Sc3Zr2Ag3 (Immm, No. 71); r2SCAN; Sc 3d PDOS at EF (states/eV/Sc atom) 1.11; Zr 4d PDOS at EF (states/eV/Zr atom) 1.29; Ag 4d PDOS at EF (states/eV/Ag atom) 0.096
Hf2CuGe4 (Cmcm, No. 63); r2SCAN; bulk modulus K 127 GPa
MgTe (F-43m); r²SCAN+rVV10; VB1–VB2 splitting 0.00 eV
Sr3Ir2Ga9 (Immm, No. 71); r2SCAN; Ir 5d electron count per atom (filled states) 8.2; occupied Ir 5d band centre relative to EF -2.51 eV; Ga 4s electron count per atom (filled states) 1.2; occupied Ga 4s band centre relative to EF -6.37 eV; Ga 4p electron count per atom (filled states) 2.3; occupied Ga 4p band centre relative to EF -3.12 eV
BaAuH2 (P21/c); r²SCAN shifted to the HSE06 gap; 589 nm refractive index for polarization 14° off the c-axis 2.76; index of refraction along b at a wavelength of 589 nm 2.96; RI at 589 nm (vibration direction 12° from a) 3.10
Cu3Al2(SeO3)6 (P21/c, No. 14); r²SCAN shifted to the HSE06 gap; 589 nm refractive index for polarization 36° off the c-axis 1.93; index of refraction along b at a wavelength of 589 nm 1.95; RI at 589 nm (vibration direction 30° from a) 1.98
AuGaTe3 (P-1, No. 2); r²SCAN+rVV10; Au 5d electron count per atom (filled states) 9.5; occupied Au 5d band centre relative to EF -4.75 eV; Ga 4s electron count per atom (filled states) 1.2; occupied Ga 4s band centre relative to EF -7.14 eV; Ga 4p electron count per atom (filled states) 1.9; Te 5s electron count per atom (filled states) 1.8
C14H13IN2PdS (P-1, No. 2); r²SCAN+rVV10; electron DOS effective mass 8.7 m₀; electron effective density of states (Nc) at 300 K 6.4e+20 per cm³; energy offset of the second conduction band from the first 0.07 eV; effective mass (holes) 7.2 m₀; m*_DOS,h 6.7 m₀; valence band effective density of states Nv at 300 K 4.3e+20 per cm³